Calculated properties

We ran r²SCAN on r²SCAN+rVV10 geometries on a surface Cu atom (bonded to 8 Cu, and to Cl of the adsorbate; 0.1 Å above the adsorbate-free surface's top heavy atom; one of 6 alike) beside reacted Si2Cl6 (split into Cl5Si2 (on Cu) and Cl (on Cu)) on clean Cu(100) (at a coverage of 0.99/nm²) (remark: other products may be lower) and found that its Bader charge of Cu (ground state) is 0.13 e, its Bader charge of Cu (with the core hole, counting its charge) is 0.61 e and its range of the initial-state Cu 2p3/2 shifts over the like atoms (highest less lowest) is 0.05 eV.